First-principles data

According to HSE06 hybrid DFT, the (001) surface of Na2AgCl3 (Immm) (11.7 Å film) has a specific surface energy of 0.30 J m⁻².
At the r2SCAN+D3(BJ) level, BiO₃Sc(100) surface (Pnma, No. 62) (slab thickness = 11.7 Å) shows a specific surface energy of 1.18 J m⁻².
At the PET-OMat-S (machine-learned potential) level, the (100) surface of BaCaPt (P4/nmm) (7.1 Å film) shows a specific surface energy of 0.36 J m⁻².
According to HSE06 hybrid DFT, Ru₂Si₂Yb(100) surface (I4/mmm, No. 139) (slab thickness = 8.3 Å) (remark: doubtful: it includes the strain energy of another functional's geometry) has a specific surface energy of 2.16 J m⁻².
At the PET-MAD-S 1.6 (machine-learned potential) level, N₂NaTa(110) surface (I4̄2d, No. 122) (slab thickness = 15.0 Å) shows a specific surface energy of 1.93 J m⁻².
According to DFT (PBEsol), CaNiP₂Pd(100) surface (I4̄m2, No. 119) (slab thickness = 4.0 Å) has a specific surface energy of 1.11 J m⁻².
According to r2SCAN meta-GGA, the (10-10) surface of La3AuAl3Si2 (P-62m) (12.5 Å film) has a specific surface energy of 0.90 J m⁻².
At the MACE-MPA-0 (machine-learned potential) level, the (001) surface of RhAs2 (P21/c) (11.2 Å film) shows a specific surface energy of 0.95 J m⁻².
According to BEEF-vdW, CaCu₂P₂(100) surface (P4/nmm, No. 129) (slab thickness = 4.0 Å) (remark: doubtful: it includes the strain energy of another functional's geometry) has a specific surface energy of 0.75 J m⁻².
According to PET-OMat-S (machine-learned potential), BaN₃W(010) surface (C2/m, No. 12) (slab thickness = 7.7 Å) has a specific surface energy of 0.61 J m⁻².
According to MEAM (force field), NiPd(112̄0) surface (P3m1, No. 156) (slab thickness = 7.9 Å) has a specific surface energy of 1.62 J m⁻².
According to PET-OMat-S (machine-learned potential), Fe₃NiPt₂(110) surface (P4/mmm, No. 123) (slab thickness = 7.5 Å) has a specific surface energy of 2.19 J m⁻².